Simulation summary

crystal; space group; functional; shear modulus [GPa]; tensile modulus [GPa]
ZnBeO2; I-42d; r2SCAN+rVV10; 88; 228
trigonal ordered Hg0.8Cd0.2S; P3m1, #156; r2SCAN+rVV10; 14; 38
Hf2S3; C2/m; DFT-LDA; 59; 146
Hf5BN4; Cmcm; DFT (r2SCAN); 164; 408
monoclinic Ba1 Rh3 Sb2; C2/m, #12; DFT (r2SCAN); 47; 121
monoclinic Al4 Ca12 Fe3 In1 O48 Si4 Zr8; C2, #5; r2SCAN+U; 68; 174
chervetite (lead(II) pyrovanadate); -; r2SCAN+U; 20; 53
tetragonal C4 Ca1 Cr4; I4/m, #87; DFT (r2SCAN); 99; 253